Compound & System & Method & Remark & Thermodynamic charge-state transition energy (+1/0) measured from the valence band top of amorphous In3GaZn2O8 [eV] & Depth of the (+1/0) defect level below the conduction band edge of amorphous In3GaZn2O8 [eV] & Thermodynamic charge-state transition energy (+1/0) measured from the valence band top of amorphous HfO2 [eV] & Depth of the (+1/0) defect level below the conduction band edge of amorphous HfO2 [eV] \\
\hline
O_i point defect near the interface of a-HfO2 on a-In3GaZn2O8 & inside the amorphous HfO2 film, 5.9 Å off interface 1, +2 state bonded to 2 hafnium and 1 oxygen, -2 state bonded to 3 hafnium & DFT-HSE06 & one site in one model; one charge is only metastable; this method missed its lab check & -1.47 & 3.73 & -1.00 & 6.55 \\